monoclinic zirconium oxide (P2_1/c), fluorine–chlorine defect pair (F(i)–Cl(O)), charge -1, spin 1/2, on the O site with 3 Zr at a mean 2.09 Å, about C1 symmetry, nucleus: Zr with 7 O at 2.05 to 2.28 Å, 5.63 Å from the atom with the most spin | DD-PBE0 on HSE06 geometries (remark: not checked against measurements) | e²qQ/h (⁹¹Zr) -23.6 MHz
hafnium zirconate (Pc), strontium–carbon defect pair (Sr(Hf)–C(O)), polar orthorhombic phase, Hf and Zr in alternate (001) planes, charge +1, spin 1/2, on the O site with 2 Hf and 2 Zr at a mean 2.19 Å, about C1 symmetry, nucleus: Zr with 7 O at 2.01 to 2.31 Å, 3.26 Å from the atom with the most spin | DD-PBE0 on HSE06 geometries (remark: this charge is never the stable one) | e²qQ/h (⁹¹Zr) -42.1 MHz | net unpaired spin inside the atomic Voronoi polyhedron 0.012 electrons